Simulation summary

When Ga<sub>6</sub>PAs<sub>5</sub> (Cm) ((010)-plane biaxial strain: -2%) is calculated with r²SCAN, the E(ε) − E(0) is 9.893 meV per atom and the mean in-plane stress σ<sub>∥</sub> (positive = tensile) is -3.532 GPa.
We ran PET-MAD-S 1.6 (machine-learned potential) on Au5Sn (R32) (-1.5% biaxial strain in the (11-20) plane) and found that its E(ε) − E(0) is 2.192 meV per atom and its mean in-plane stress σ<sub>∥</sub> (positive = tensile) is -1.224 GPa.
We ran MACE-MPA-0 (machine-learned potential) on Ag<sub>4</sub>Pd<sub>4</sub>Mg (I4/mmm) ((110)-plane biaxial strain: -3%) and found that its E(ε) − E(0) is 11.60 meV per atom and its mean in-plane stress σ<sub>∥</sub> (positive = tensile) is -4.053 GPa.
When OsKOCl<sub>4</sub> (C2/m) (under uniaxial strain of +1.6% in the [010] direction) is calculated with r2SCAN+D3(BJ) (remark: doubtful), the E(ε) − E(0) is 3.894 meV per atom.